DFT results

r2SCAN ΔSCF on r2SCAN+rVV10 geometries run on clean Mo(110), surface Mo atom (bonded to 10 Mo, and to 2 C of the adsorbate; level with the adsorbate-free surface's top heavy atom; one of 2 alike) beside the adsorbed product of the step W(CO)5* → W(CO)4* + CO* (earlier: W(CO)6 dissociates at its bond to CO), at a coverage of 0.89/nm² (remark: its lab check passed, but had no case like this; the product may have lower forms) finished: core-level Mo 3d5/2 binding energy (from the Fermi level, calibrated to one measured line) = 227.61 eV, core-level Mo 3d5/2 binding-energy shift (relative to the substrate's own line) = -0.29 eV, initial-state part of the Mo 3d5/2 shift (relative to the substrate's own line) = -0.29 eV, final-state (screening) part of the Mo 3d5/2 shift (relative to the substrate's own line) = 0.00 eV